{"formula": "TiNi6Si", "sg": "P4/mmm", "xc": "r²SCAN", "formation energy from the elements [eV/atom]": -0.43}
{"formula": "Na2PtC2", "sg": "P-3m1", "xc": "r2SCAN+rVV10", "remark": "with spin-orbit coupling", "energy above the lowest-energy combination of other phases [meV/atom]": 35}